formula, symmetry, case, functional, remark, full width at half maximum of the emission band at 0 K for hole capture at charge -2 [eV]
monoclinic HfO2, P21/c, "Ba on Hf's site next to Ta on Hf's site, net spin 0 μB at charge -1 and 1 μB at charge -2", DD-r²SCAN, the host also self-traps holes; such values missed their lab check, 0.49